DFT results

## Lu2TaNbSe8 (C2)
r²SCAN results
mean interatomic distance between niobium and its 6 nearest neighbouring atoms: 2.601 angstrom
mean interatomic distance between tantalum and its 6 nearest neighbouring atoms: 2.586 angstrom

## Sc2TaNbO8 (P-1)
HSE results
mean interatomic distance between niobium and its 6 nearest neighbouring atoms: 1.981 angstrom

## TaNbAs2 (Pc)
r²SCAN results
mean interatomic distance between niobium and its 6 nearest neighbouring atoms: 2.623 angstrom
mean interatomic distance between tantalum and its 6 nearest neighbouring atoms: 2.621 angstrom